Q: What does rev-vdW-DF2 give for MoBr adsorbed on the silicon-terminated (112) face of tetragonal MoSi2 already covered with 12.1 oxygen atoms per square nanometer (1.24 nm² cell) (remark: the surface itself rearranges; the layer rearranges into a higher form than its reference, and a lower one may exist; the layer has a lower arrangement that the search missed; may include a further rebuilding of the surface)?
A: The net Bader charge of the adsorbate is 0.57 e, the ΔΦ_ads is 0.23 eV and the harmonic ν_max of the adsorbate is 285 cm^-1.